Simulation summary

Task: estimate the DFT-PBEsol result for a (110) slab of monoclinic OsRuP4 (space group P2/m) (5.0 Å film).
Answer: electron affinity 4.63 eV